## PuPt in Pm-3m
DFT-LDA results
calculated VBM–CBM gap: 0.00 eV

## carbon dioxide in R-3c, at 3 GPa
rVV10 results
calculated VBM–CBM gap: 6.51 eV